a-Mg0.6Al0.4O1.03N0.11–GaN interface by r2SCAN meta-GGA (remark: a learned potential made the glass) => insulator density 2.864 g/cm³, insulator's optical permittivity 2.886